First-principles data

1. aluminum arsenide (AlAs), substitutional lithium impurity at the aluminum site: r²SCAN distance from the Li atom to its nearest neighbour, As (charge -1) 2.42 Å, displacement of the Li atom from the lattice site (charge -1) 0.05 Å, distance from the Li atom to its nearest neighbour, As (charge -2) 2.42 Å, displacement of the Li atom from the lattice site (charge -2) 0.08 Å